C substituting for P (site 3 of 3) in Ga2PAs (C2) (1 in 9) was studied in SevenNet-0 (machine-learned potential), where its ΔE_sub equals 3.0 eV.